ZrNb5C5 (space group C2/m) by r2SCAN → shear elastic modulus 166 GPa, tensile modulus 409 GPa
delta-SrSiO3 by r²SCAN (on a learned potential's structures, which DFT didn't relax again where its forces were small, with any size correction from that potential's own relaxations) (remark: here with no correction for the supercell's size) → 3D migration barrier of interstitial H 0.705 eV
La4Al2O9 (space group P21/c, no. 14), Va_O^{×}, O-rich by HSE06 → formation enthalpy 6.22 eV
MnCo6Al5 (space group P-3m1, no. 164) by r2SCAN → formation energy from the elements -0.47 eV/atom
KGe3Te4 (space group Cmmm), (201) surface by r²SCAN+rVV10 (remark: perhaps lowered by a distortion) → E_surf 0.19 J m-2
Ti2Sn3O10 (space group Cmm2, no. 35) by HSE06 → calculated bandgap 3.65 eV
Y4CdS2 (space group Cmcm, no. 63) by r²SCAN+rVV10 → bulk modulus B 76 GPa
Mg2HgCdS4 (space group I-42m, no. 121) by r²SCAN+rVV10 → magnetization M 0.00 μB per atom
LaFe2Si2 (space group I4/mmm, no. 139) by PBEsol → cell volume per atom 15.7 Å³/atom
CaLaAl (space group P63/mmc), (10-13) surface by r2SCAN → vacuum work function 2.98 eV
CoIr (space group P-6m2, no. 187), (0001) face by r2SCAN (remark: on the Co side of (0001), nearest to Co) → energy barrier for H2O dissociation from the molecularly adsorbed state (r²SCAN) 0.70 eV, ΔE‡_diss from H2O(g) (r²SCAN) 0.26 eV, DFT-r2SCAN transition-state energy for bond cleavage in H2O 0.261 eV
Ba5Rh14B10 (space group Fmmm, no. 69), (111) face by the study of adsorption in HSE06+D4 (starting from r²SCAN's structures) → HSE06-D4 adsorption energy of CO -2.96 eV